Calculated properties

Ag3SBr (Fmm2, No. 42)
functional: LDA
volume: 20.6 Å³/atom

Li2AgSbO4 (P-6m2)
functional: PBEsol
formation energy: -1.12 eV/atom